First-principles data

CN|Si1Ge2Si1|H at +0.5% strain with 16×10¹² electrons per cm²; LDA (charged gate); gate voltage -2.22 V; capacitance-equivalent thickness 1.75 nm
CH3|Ge1Si1|H at −0.48% strain with 20×10¹² electrons per cm²; LDA (charged gate); gate voltage 3.14 V; capacitance-equivalent thickness 1.61 nm